Cd interstitial in hydrogenated amorphous silicon nitride (a-SiN:H, 20 at.% H), net charge +2, mean of per-cell minimum-energy sites by DFT-r2SCAN (remark: this method missed its lab check; the glass is a bond-switching model) -> nearest-neighbor distance of Cd 2.27 Å